* HfTi2Ni3PdAs4 (Pm): r2SCAN meta-GGA elastic modulus c44 72.6 GPa, elastic modulus c55 66.3 GPa, elastic modulus c66 79.8 GPa, elastic modulus c15 -1.7 GPa, elastic modulus c25 1.8 GPa, elastic modulus c35 -12.5 GPa
* La2Ir2Au (Immm): r2SCAN meta-GGA (remark: elastically unstable) elastic modulus c11 164 GPa, elastic modulus c12 99.0 GPa, elastic modulus c13 75.5 GPa, elastic modulus c22 147 GPa, elastic modulus c23 63.2 GPa, elastic modulus c33 172 GPa
* NaYO2 (C2/c): r2SCAN meta-GGA elastic modulus c44 70.7 GPa, elastic modulus c55 69.6 GPa, elastic modulus c66 75.5 GPa, elastic modulus c15 -7.5 GPa, elastic modulus c25 -3.0 GPa, elastic modulus c35 -22.1 GPa
* Ge2SbSe3 (P21/m): r²SCAN+rVV10 elastic modulus c44 13.3 GPa, elastic modulus c55 19.4 GPa, elastic modulus c66 18.7 GPa, elastic modulus c15 0.1 GPa, elastic modulus c25 1.8 GPa, elastic modulus c35 5.4 GPa
* Co4Ni (I4/m): r2SCAN meta-GGA elastic modulus c16 -63.2 GPa
* Cd2Sn2As3P (C2): r²SCAN+rVV10 elastic modulus c11 94.8 GPa, elastic modulus c12 48.7 GPa, elastic modulus c13 35.5 GPa, elastic modulus c22 84.2 GPa, elastic modulus c23 48.8 GPa, elastic modulus c33 95.3 GPa
* Cu3Si (C2/m): r2SCAN meta-GGA elastic modulus c46 14.1 GPa
* Ag2CoV2S6 (C2/m): r2SCAN meta-GGA elastic modulus c11 173 GPa, elastic modulus c12 34.6 GPa, elastic modulus c13 38.4 GPa, elastic modulus c22 129 GPa, elastic modulus c23 27.6 GPa, elastic modulus c33 104 GPa